Calculated properties

HSE06 gives orthorhombic InBi [Pmmn] a D(E) averaged from about 0.2 eV below to about 0.2 eV above EF of 0.389 states/eV per atom and an average band velocity magnitude at EF of 12.20 10⁵ m/s. LDA predicts that a Vac_{F}× center in tetragonal K₂AgCuF₆ [I4/mmm] (supercell size: 30 atoms) has a D(E) averaged from about 0.4 eV below to about 0.4 eV above EF of 0.308 states/eV per atom. MS2 gives a Te_{Al} center in CaTi2O4-type MgAl₂O₄ (1 out of 12) a net spin magnetisation per cell of 1 μ_B and a maximum local spin moment of 0.341 μ_B. r²SCAN gives triclinic Cu₂SnSiF₁₂ [P1̄] a maximum local spin moment of 0.822 μ_B and an alloy formation enthalpy from the P1̄ parent compounds CuSiF₆ and CuSnF₆ of 10.35 meV/atom.